1. CoNi3Pd2 in P3m1, no. 156: HSEsol density of states N(E) averaged over approximately E_F ± 0.2 eV 0.417 states/eV per atom, electron spin polarization in an energy window around E_F -40.28 %, highest spin moment of any atom 2.008 μB
2. ordered Zr0.5Hf0.5Ru in P4/mmm, no. 123: optB86b-vdW formation energy -0.72 eV/atom
3. LaCuSi in P63/mmc: PBEsol+U density of states N(E) averaged over approximately E_F ± 0.2 eV 0.555 states/eV per atom
4. Ca2CN2Cl2 in C2/m: N12 electron effective mass m* 1.52 m_0
5. Mg2SnGeN4 in Pc: DFT-PBEsol volume 12.8 A^3/atom
6. Ti3NbPdPt in I4/mmm, no. 139: optB88-vdW (remark: doubtful: it includes the strain energy of another functional's geometry) formation energy -0.53 eV/atom
7. Cu4Ag4Ge in I4/mmm, no. 139: DFT-PBEsol lowest zone-centre optic mode frequency (negative when imaginary) 63.96 cm⁻¹
8. In4AlGaAs4Sb2 in P1, no. 1: r2SCAN+SOC (remark: doubtful: it includes the strain energy of another functional's geometry) mixing energy relative to In2AlAs2Sb and In2GaAs2Sb in the Cm structure 0.712 meV atom⁻¹